First-principles data

According to r²SCAN+rVV10, Ta2V2WMn [P4mm, #99] has a formation energy per atom of -0.1 eV per atom.
According to rev-vdW-DF2, Sr4Pt [P2/m, #10] has a density of states within about 0.2 eV of the Fermi energy of 0.611 states/eV per atom.
At the HSEsol level, Ni4PdPt3 [I4/mmm, #139] shows a density of states within about 0.2 eV of the Fermi energy of 0.368 states/eV per atom, a near-EF spin polarization of -40.27 % and a largest local spin magnetic moment μ_spin of 1.279 μ_B.
At the HSE level, Ag4SiGeSe6 [Cm, #8] shows a calculated Eg (direct) of 0.306 eV.